DFT results

In2 La1 Pd1 (Fm-3m)
functional: MS2
near-Fermi-level density of states (DOS, window half-width ≈ 0.4 eV): 0.485 states/eV per atom